Crystal	Symmetry	Case	Method	Result	measured
ScZr3	Pm-3m	-	r2SCAN meta-GGA	theoretical energy band gap 0.00 eV	-
ThB4	P4/mbm	(201) surface	r2SCAN+rVV10	electron work function 3.25 eV	-
face-centered cubic Pd	-	-	r2SCAN meta-GGA	rigidity modulus 58 GPa; Young's modulus E 157 GPa	shear modulus 44 GPa (fcc), Young's modulus 123 GPa (polycrystal, conventional grain size)
BiSb7F40	P-1	-	rev-vdW-DF2	total magnetic moment per atom 0.00 μ_B/atom	-
C54 TiSi2	Fddd	interstitial F	r2SCAN meta-GGA	F binding energy (one added atom) 0.30 eV; volume occupied by a single inserted F atom 15.2 Å^3; change in total cell magnetisation on addition of one fluorine atom 0.00 μ_B	-
Ca3Ti2O7	Cmc2_1	-	r2SCAN meta-GGA	volumetric mass density 3.81 g/cm^3; formation energy ΔE_cp relative to the most competing phases 11 meV per atom; cohesive energy of the solid 6.36 eV atom⁻¹	density 3.75 g/cm³ (annealed at 1200 C)
OsAl6	Cmcm	-	r2SCAN meta-GGA	volumetric mass density 5.36 g/cm^3; formation energy ΔE_cp relative to the most competing phases 7 meV per atom; cohesive energy of the solid 4.53 eV atom⁻¹; D(E_F) 0.25 per eV per atom	-
HfTaSe	P4/nmm	-	r2SCAN meta-GGA	volumetric mass density 11.80 g/cm^3; formation energy ΔE_cp relative to the most competing phases 29 meV per atom; cohesive energy of the solid 6.48 eV atom⁻¹; D(E_F) 0.68 per eV per atom	-
Zr8C3N2	C2/m	(221) surface plane	r2SCAN meta-GGA	electron work function 3.42 eV	-
TbNi3Cu2	P6/mmm	(11-22) surface plane, no spin	r2SCAN meta-GGA	electron work function 4.08 eV	-
Ba3InN	Pm-3m	(211) surface plane	r2SCAN meta-GGA	surface formation energy 0.34 J m⁻²	-
Hf6CO2	P-31m	(10-10) surface	r2SCAN meta-GGA	surface formation energy 1.79 J m⁻²	-
Rb2Se5	P2_12_12_1	-	r2SCAN+rVV10	total magnetic moment per atom 0.00 μ_B/atom	-
V3Te4Se2	C2/m	-	r2SCAN+rVV10	volumetric mass density 6.20 g/cm^3; formation energy ΔE_cp relative to the most competing phases 95 meV per atom; cohesive energy of the solid 3.95 eV atom⁻¹; D(E_F) 0.35 per eV per atom	-
trigonal Cs3Sb2Br9	P-3m1	-	r2SCAN meta-GGA	total magnetic moment per atom 0.00 μ_B/atom	-
AgIn2AsTe2	I-4m2	-	HSE06 hybrid DFT	theoretical energy band gap 0.51 eV	-